Computed values

## Nb2Mo3 (space group Fmmm)
r2SCAN results
lattice parameter a: 4.524 Å
unit-cell parameter b: 4.521 Å
c lattice constant: 16.10 Å
theoretical density: 9.553 g cm⁻³
average nearest-neighbor distance: 2.749 Å
average distance from Nb to its 8 nearest neighbors: 2.791 Å

## CsLiTeO4 (space group F-43m)
r2SCAN+D4 results
heat of formation: -1.56 eV/atom

## Pd5InAs (space group P4/mmm)
HSE06 results
average volume per atom: 16.1 Å3/atom

## Zn2Zr3HfN2 (space group Cm)
PBEsol results
electronic DOS in a window of about ±0.4 eV centered on the Fermi energy: 0.473 states/eV per atom
GH: 52.72 GPa
VRH Young's modulus: 140.0 GPa
max. Γ phonon freq. (computed cell): 549.4 cm-1
mixing energy relative to Hf2ZnN and Zr2ZnN in the R-3m structure: -3.183 meV/atom
Poisson's ratio νH in the Hill approximation: 0.328

## CuNaF2 (space group R-3m)
r2SCAN results
remark: doubtful
mh* (harmonic average over directions): 7.253 m_e

## LaBN2 (space group R-3m), biaxially strained by -2.25% in the (10-10) plane
vdW-DF-C09 results
strain energy per atom: 10.43 meV/atom
average in-plane stress (σxx + σyy)/2 (tensile > 0): -4.312 GPa

## Hg2Ag2P2Se7S (space group P1)
r2SCAN results
heat of formation: -0.20 eV/atom

## C15 ZrCr2 (space group Fd-3m)
HSE06 results
remark: without LO-TO splitting
maximum zone-center phonon frequency (no LO-TO splitting): 323 cm-1